Compound; Case; Method; Minimum Ru-C distance to the leaving ligand in the reactant [Å]; Longest Ru-C(leaving ligand) distance in the reactant geometry [Å]; Total Wiberg-Mayer bond order to the leaving ligand; net Bader charge on the leaving group in the reactant [e]; Electronic dissociation energy to unrelaxed fragments [kJ/mol]
gas-phase reaction Ru(C4H6)(CO)3 → Ru(CO)3 + butadiene; C4H6: butadiene; PBE0-D3(BJ); 2.184; 2.201; 1.51; -0.30; 527
gas-phase reaction RuCp(allyl)(CO) → RuCp(CO) + allyl; -; PBE0-D3(BJ); 2.112; 2.192; 1.42; -0.23; 423
gas-phase reaction Ru(C6H6)(cod) → Ru(C6H6) + cod; cod: 1,5-cyclooctadiene; PBE0-D3(BJ); 2.129; 2.137; 2.18; -0.45; 516
gas-phase reaction Ru(C6H6)(chd) → Ru(C6H6) + chd; chd: 1,3-cyclohexadiene; PBE0-D3(BJ); 2.120; 2.149; 1.97; -0.41; 541
gas-phase reaction Ru(PhEt)(dmbd) → Ru(PhEt) + dmbd; PhEt: ethylbenzene, dmbd: 2,3-dimethylbutadiene; PBE0-D3(BJ); 2.128; 2.138; 1.97; -0.44; 561